{"formula": "α-cristobalite SiO2(101) with 4.9 single silanols per nm²", "case": "band of the O-H stretch of hydrogen-bonded OH bonded to Si (the lower in wavenumber of 2 such; one mode per cell) at the reacting site before the step O-Ru(C5H5)(CO)2* + H2O → O-Ru(OH)(CO)2* + CpH (earlier: RuCpEt(CO)2 binds at O-H and loses Et as C2H6), 1.6 nm² cell", "xc": "DFT (PBEsol)", "mean internuclear distance r of the bonds taking part in the stretch [Å]": 0.999}